Calculated properties

[r2SCAN+rVV10] orthorhombic (Pca2_1) Hf0.5Zr0.5O2(001) ferroelectric capacitor with O-terminated RuO2(100) electrodes at zero bias, 8 cation planes thick, ordered alloy, rutile RuO2 strained to fit the film, abrupt single-domain model, polarization counted from cubic fluorite, with 1/2 O removed and 1/2 N added for each outermost cation at its top interface, polarized away from the top interface, at the interface that the polarization points toward (remark: not checked against measurements; an electrode reconstructed; the film reconstructed here): areal number density of film Hf to electrode O contacts = 5.0 per nm², d_min(Hf_film–O_electrode) = 2.03 angstrom, ⟨d⟩ of Hf(film)–O(electrode) contacts = 2.09 angstrom, areal number density of film Hf to electrode Ru contacts = 6.3 per nm², d_min(Hf_film–Ru_electrode) = 2.67 angstrom, ⟨d⟩ of Hf(film)–Ru(electrode) contacts = 3.21 angstrom